[r²SCAN] (101̄1)-oriented zirconium(IV) selenide surface in P6₃/mmc (remark: may be polar): E_surf = 0.63 J/m²
[r²SCAN] (11̄0)-oriented NbMoO₄ surface in P1̄: E_surf = 1.55 J/m²
[r²SCAN] (150)-oriented TiTaB₃ surface in Cmcm: E_surf = 3.56 J/m²
[r2SCAN+rVV10] CsBiO2 in C2/c, (110) surface: E_surf = 0.31 J/m²
[r²SCAN] (201)-oriented Er₃Cu₃AlSi₂ surface in Cmc2₁: E_surf = 1.51 J/m²
[r²SCAN] (201̄)-oriented CsRbSn₂P₂ surface in P2₁/m: E_surf = 0.24 J/m²
[r2SCAN+rVV10] (001)-oriented Sc₄Zr₉S₂₄ surface in C2/m: E_surf = 0.30 J/m²
[r²SCAN] (101̄7)-oriented CaGdO₂ surface in R3̄m: E_surf = 0.82 J/m²
[r²SCAN] (001)-oriented zirconium diarsenide surface in Pnma: E_surf = 1.11 J/m²
[PBEsol] Ti3Al6Ge in Cmmm, (151) surface: E_surf = 1.52 J/m²
[r²SCAN] TiBeSi in Pnma, (201) surface: E_surf = 2.32 J/m²
[r²SCAN] Li3Sn7Te10 in P4/mmm, (111) surface: E_surf = 0.20 J/m²